Simulation summary

| Formula | Case | Method | ECN of Tm | d_mean(Tm), bond length [Å] | ECN of Hf | d_mean(Hf), bond length [Å] | ECN of O | d_mean(O), bond length [Å] |
|---|---|---|---|---|---|---|---|---|
| Tm-doped monoclinic HfO₂ (P21/c) with Tm on 12.5% of cation sites and charge-compensating vacancies on 3.12% of O sites | stress-free, one quasi-random Hf28Tm4O62 cell | r2SCAN+rVV10 | 6.6 | 2.253 | 6.5 | 2.119 | 3.4 | 2.131 |